Task: estimate the hybrid DFT (HSE06) result for monoclinic Zn2MnTa2O8 in C2/c.
Answer: calculated minimum vertical gap between the valence and conduction bands 4.09 eV

Q: What does hybrid DFT (HSE06) give for monoclinic RbTbMo2O8 in C2/c (remark: 4f levels left out)?
A: The calculated minimum vertical gap between the valence and conduction bands is 4.85 eV and the calculated fundamental gap including spin–orbit effects is 4.83 eV.

Task: estimate the hybrid DFT (HSE06) result for TlAsSe3 in R3m.
Answer: calculated minimum vertical gap between the valence and conduction bands 1.08 eV

Q: What does hybrid DFT (HSE06) give for cubic ordered Mg0.75Cd0.25Se in P-43m?
A: The calculated minimum vertical gap between the valence and conduction bands is 3.03 eV.